Calculated properties

Q: What does r2SCAN give for a (0001)-oriented AlCuMg2 surface (P6_3/mmc) (12.6 Å thick layer)?
A: The average distance from each atom to its closest neighbor is 2.653 Å, the slab thickness d between the centres of the outermost atoms is 11.16 Å and the minimum interatomic distance is 2.516 Å.

Q: What does HSE12s give for the (001) surface of Sc5S2 (C2/c) (6.2 Å film) (remark: doubtful: it includes the strain energy of another functional's geometry)?
A: The surface formation energy is 1.3 J/m2.

Task: estimate the SevenNet-0 (machine-learned potential) result for AlAu2Pd2 (I4/mmm).
Answer: bulk modulus B 146 GPa

Task: estimate the TASK result for an isolated sheet of ClSbSe (R-3m) (3 monolayers) (remark: doubtful).
Answer: VBM depth below vacuum 6.5 eV

Task: estimate the r²SCAN+rVV10 result for Mn_Pd in MoSi2-type PdTi2 (site fraction 1/9) (remark: doubtful).
Answer: substitution energy E_sub 1.4 eV

Q: What does r²SCAN+SOC give for Cu_Pt (next to 3 Al and 5 Ru) in Al4NiPt4Ru3 (Cm) (site fraction 1/12)?
A: The DOS near EF (about ±0.4 eV) is 0.673 states/eV per atom.

Q: What does optB88-vdW give for HfZrSbAs (P-6m2)?
A: The DOS near EF (about ±0.4 eV) is 0.319 states/eV per atom.

Q: What does HSE06 give for antiperovskite Mn4N (Pm-3m)?
A: The DOS near EF (about ±0.4 eV) is 0.514 states/eV per atom, the spin polarization around the Fermi energy is -84.70 % and the maximum site-projected spin moment is 4.202 Bohr magnetons.
As measured, Mn4N (Pm-3m) has an ordered moment of 0.9 μB (for Mn, face-centre site).